Simulation summary

r²SCAN on HSE06 geometries run on hafnon (HfO₄Si), (F_O + Ti_Hf) complex, charge -1, spin 1, about Cs symmetry, nucleus: O with 1 Si at 1.60 Å, 1 Ti at 2.11 Å and 1 Hf at 2.13 Å, 2.11 Å from the atom with the most spin (remark: in a test radical the isotropic part was over 25% off the all-electron value) finished: isotropic ¹⁷O hyperfine coupling a = 2.62 MHz, axial ¹⁷O hyperfine coupling b (A∥ = a + 2b) = -0.03 MHz
DD-PBE0 on HSE06 geometries run on ferroelectric orthorhombic HfO₂, (Si_Hf + Oᵢ) complex, charge -1, spin 1/2, about C1 symmetry, nucleus: O with 1 O at 1.98 Å and 3 Hf at 2.03 to 2.19 Å, 1.98 Å from the atom with the most spin (remark: this charge is never the stable one; the electron may be partly the host's own) finished: isotropic ¹⁷O hyperfine coupling a = -60.8 MHz, axial ¹⁷O hyperfine coupling b (A∥ = a + 2b) = -76.2 MHz, quadrupole coupling eQVzz/h of ¹⁷O = -6.48 MHz, net spin on the atom (in its Voronoi cell) = 0.459 electrons
r²SCAN on HSE06 geometries run on hexagonal La₂O₃ (space group No. 164), Y_La defect, charge -1, spin 1/2, about Cs symmetry, nucleus: O with 1 Y at 2.28 Å and 3 La at 2.30 to 2.35 Å, 4.57 Å from the atom with the most spin (remark: the defect's images may have set the spin's place; in a test radical the isotropic part was over 25% off the all-electron value) finished: isotropic ¹⁷O hyperfine coupling a = -3.91 MHz, axial ¹⁷O hyperfine coupling b (A∥ = a + 2b) = -3.52 MHz
r²SCAN on HSE06 geometries run on monoclinic ZrO2 (space group P21/c), Mg on Zr's site next to a vacancy of O, charge +1, spin 1/2, on the O site with 3 Zr at a mean 2.09 Å, about C1 symmetry, nucleus: O with 3 Zr at 2.05 to 2.20 Å, 2.6 Å from the atom with the most spin (remark: this charge is never the stable one; in a test radical the isotropic part was over 25% off the all-electron value) finished: isotropic ¹⁷O hyperfine coupling a = -19.9 MHz, axial ¹⁷O hyperfine coupling b (A∥ = a + 2b) = -14.7 MHz
HSE06 run on alpha-Al2O3 (space group R-3c), Cl on O's site next to Y on Al's site, charge 0, spin 1/2, about C1 symmetry, nucleus: O with 4 Al at 1.86 to 1.99 Å, 3.13 Å from the atom with the most spin (remark: this charge is never the stable one) finished: isotropic ¹⁷O hyperfine coupling a = -49.0 MHz, axial ¹⁷O hyperfine coupling b (A∥ = a + 2b) = -2.24 MHz, quadrupole coupling eQVzz/h of ¹⁷O = 2.14 MHz, field-gradient asymmetry η = 0.40, net spin on the atom (in its Voronoi cell) = 0.042 electrons, net s spin on the atom (in its PAW sphere) = 0.005 electrons
r²SCAN on HSE06 geometries run on ordered Hf₀.₅Zr₀.₅O₂ (space group No. 7), (Al_Zr + W_Hf) complex, polar orthorhombic phase, Hf and Zr in alternate (001) planes, charge -1, spin 1, about C1 symmetry, nucleus: O with 1 W at 2.03 Å, 1 Hf at 2.12 Å and 1 Zr at 2.16 Å, 2.03 Å from the atom with the most spin (remark: in a test radical the isotropic part was over 25% off the all-electron value) finished: isotropic ¹⁷O hyperfine coupling a = -2.08 MHz, axial ¹⁷O hyperfine coupling b (A∥ = a + 2b) = 2.07 MHz
DD-PBE0 on HSE06 geometries run on rock-salt MgO, Ag_Mg defect, charge 0, spin 1/2, about D4h symmetry, nucleus: O with 5 Mg at 1.99 to 2.12 Å and 1 Ag at 2.26 Å, 2.26 Å from the atom with the most spin, mean of 4 alike finished: isotropic ¹⁷O hyperfine coupling a = -13.5 MHz, axial ¹⁷O hyperfine coupling b (A∥ = a + 2b) = -7.56 MHz, quadrupole coupling eQVzz/h of ¹⁷O = -0.95 MHz, net spin on the atom (in its Voronoi cell) = 0.038 electrons
HSE06 run on rutile GeO2 (space group P42/mnm), Au on Ge's site, charge -1, spin 1, about D2h symmetry, nucleus: O with 3 Ge at 1.85 to 1.90 Å, 4.39 Å from the atom with the most spin, mean of 2 alike finished: isotropic ¹⁷O hyperfine coupling a = -9.75 MHz, axial ¹⁷O hyperfine coupling b (A∥ = a + 2b) = -1.07 MHz, quadrupole coupling eQVzz/h of ¹⁷O = 7.69 MHz, field-gradient asymmetry η = 0.06, net spin on the atom (in its Voronoi cell) = 0.012 electrons, net s spin on the atom (in its PAW sphere) = 0.002 electrons